DFT results

formula & symmetry & case & functional & remark & result \\
\hline
Cu2CdZrS2Se2 & Fmm2, No. 42 & - & HISS & - & calculated smallest direct gap 2.446 eV \\
AlGa2NAs2 & Imm2, No. 44 & uniaxial [100] strain of +2.25% & r2SCAN & doubtful: the gap is so narrow that the bands may be crossed or inverted & calculated band gap 0.11 eV \\